Computed values

Task: estimate the hybrid DFT (HSE06) result for hexagonal Mn$_{3}$N in P6$_{3}$22 (ε$_{biax}$ = -0.8% in the (10$\bar{1}$0) plane).
Answer: magnetic moment 2.50 μB/atom

Task: estimate the hybrid DFT (HSE06) result for tetragonal Mn$_{2}$SnSe$_{4}$ in I$\bar{4}$2m.
Answer: magnetic moment 0.00 μB/atom

Q: What does DFT (r2SCAN) give for orthorhombic Fe$_{5}$PdNi$_{6}$ in Cmmm (uniaxial strain ε = -3% along [100])?
A: The magnetic moment is 1.56 μB/atom.

Q: What does MS-B86bl give for Co4PdPt3 in Cm?
A: The magnetic moment is 1.19 μB/atom.

Q: What does DFT (PBEsol) give for tetragonal VAl$_{2}$ in I4/mmm (remark: not the ground state)?
A: The magnetic moment is 0.20 μB/atom.

Task: estimate the r2SCAN-L result for tetragonal Co$_{3}$NiCu$_{2}$ in P4mm.
Answer: magnetic moment 0.95 μB/atom

Task: estimate the rev-vdW-DF2 result for triclinic ReTe$_{2}$Cl$_{12}$ in P$\bar{1}$ (uniaxial strain ε = +2.4% along [001]).
Answer: magnetic moment 0.20 μB/atom

Q: What does SCAN give for trigonal Os$_{2}$Co$_{3}$Ge in P$\bar{3}$m1 (at the lattice parameters of Fe$_{2}$Co$_{3}$Ge)?
A: The magnetic moment is 0.60 μB/atom.

Task: estimate the DFT (r2SCAN) result for CMn2 in C2/m (spins parallel).
Answer: magnetic moment 1.68 μB/atom

Q: What does WC give for rhombohedral Sc$_{2}$Ru$_{3}$Co in R$\bar{3}$m (under uniaxial strain of +2% in the [0001] direction, other dimensions fixed)?
A: The magnetic moment is 0.08 μB/atom.

Task: estimate the DFT (r2SCAN) result for Ti8CoPd3 in P4/mmm.
Answer: magnetic moment 0.05 μB/atom

Q: What does r2SCAN+rVV10 give for tetragonal TiMoCu$_{4}$Ag$_{2}$ in P$\bar{4}$m2?
A: The magnetic moment is 0.63 μB/atom.

Task: estimate the HSE06+D3(BJ) result for triclinic C$_{12}$H$_{16}$Cl$_{2}$CuN$_{4}$O$_{8}$ in P$\bar{1}$.
Answer: magnetic moment 0.02 μB/atom

Task: estimate the DFT-LDA result for tetragonal Co$_{2}$CuIn in P4/mmm.
Answer: magnetic moment 0.68 μB/atom

Q: What does DFT (PBEsol) give for trigonal Mn$_{3}$Co$_{4}$Pt$_{3}$ in P3m1 (remark: doubtful: the run may have ended in a false, metastable or unconverged electronic or spin state)?
A: The magnetic moment is 0.62 μB/atom.

Task: estimate the SCAN result for MnGa2 in P4/mmm.
Answer: magnetic moment 0.66 μB/atom

Q: What does DFT (r2SCAN) give for B2 MnPd in Pm-3m (-1.2% biaxial strain in the (001) plane) (remark: not the ground state)?
A: The magnetic moment is 2.31 μB/atom.

Task: estimate the DFT (r2SCAN) result for orthorhombic MnCoNi$_{14}$ in Amm2 (uniaxial strain ε = -3.6% along [010]).
Answer: magnetic moment 0.96 μB/atom

Q: What does DFT (r2SCAN) give for orthorhombic MoWIr2Co4 in Amm2?
A: The magnetic moment is 0.47 μB/atom.

Task: estimate the DFT (r2SCAN) result for tetragonal Cd$_{4}$MnPd$_{5}$ in P4/mmm (magnetic moments reversed on every other (001) plane).
Answer: magnetic moment 0.00 μB/atom

Task: estimate the hybrid DFT (HSE06) result for monoclinic Cd$_{3}$Y$_{4}$Fe$_{2}$ in P2/m (at the lattice parameters of Mg$_{3}$Y$_{4}$Fe$_{2}$).
Answer: magnetic moment 0.48 μB/atom

Q: What does DFT (PBEsol) give for B2 CoFe?
A: The magnetic moment is 2.23 μB/atom.
Measurements on it find a saturation moment per atom of 2.42 μB (ordered alloy).

Q: What does r2SCAN+rVV10 give for monoclinic NbCr$_{2}$Se$_{5}$S in Cm?
A: The magnetic moment is 0.58 μB/atom.

Q: What does DFT (r2SCAN) give for FeCo3B4 in Pm?
A: The magnetic moment is 0.12 μB/atom.

Task: estimate the MGGAC result for Pr2O2S in P-3m1 (+0.5% biaxial strain in the (11-20) plane).
Answer: magnetic moment 0.80 μB/atom

Task: estimate the TM result for rhombohedral NiGaSi$_{2}$O$_{6}$ in R3.
Answer: magnetic moment 0.11 μB/atom

Task: estimate the DFT (PBEsol) result for monoclinic ScMnCl$_{5}$ in C2/c (↑↓↑↓ spin order).
Answer: magnetic moment 0.00 μB/atom

Q: What does mTASK give for triclinic CuFeBr$_{2}$I$_{2}$ in P1 (ε$_{biax}$ = +2% in the (010) plane)?
A: The magnetic moment is 0.00 μB/atom.

Q: What does DFT (r2SCAN) give for tetragonal LaCoAs in I4$_{1}$md (at the lattice parameters of LaPtAs)?
A: The magnetic moment is 0.34 μB/atom.

Task: estimate the MS2 result for cubic Rb$_{2}$RuI$_{6}$ in Fm$\bar{3}$m.
Answer: magnetic moment 0.22 μB/atom

Task: estimate the DFT (r2SCAN) result for tetragonal Cs$_{2}$CrClBr$_{5}$ in I4mm ((001) biaxial strain, ε$_{∥}$ = +2.4%, ε$_{⊥}$ = 0).
Answer: magnetic moment 0.24 μB/atom

Q: What does DFT-LDA give for monoclinic Ti$_{4}$CoSe$_{8}$ in C2/m?
A: The magnetic moment is 0.07 μB/atom.